DFT results

Q: What does PET-MAD, anharmonic (SCPH), on a structure that the potential relaxed and DFT didn't give for ScAl [Pm-3m] (temperature: 300)?
A: The lowest static frequency in the superlattice at 300 K by SCPH in a learned potential is 55 cm⁻¹, the static frequency of the softest mode that doubles the cell at 300 K by SCPH in a learned potential is 58 cm⁻¹, the anharmonicity σ, with zero-point motion, at 300 K by SCPH in a learned potential is 0.18, the vibrational free energy at 300 K by SCPH in a learned potential is -0.9 meV per atom, the temperature from which it is stable by SCPH in a learned potential is 0.0 K and the anharmonicity σ, without zero-point motion, at 300 K by SCPH in a learned potential is 0.18.